First-principles data

formula, symmetry, case, functional, remark, ionization potential [eV]
In₈TeS₂Se₅, -, atomically thin sheet, HSE06 hybrid DFT, doubtful, 6.35
BeGeSb2, I-42d, "(110) surface, 10.3 Å film", r2SCAN meta-GGA, -, 4.80
CuNaBrI(112̄0) slab, No. 156, 6.5 Å slab, HSE06 hybrid DFT, -, 6.34
P₂WO₈, -, atomically thin sheet, HISS, -, 11.78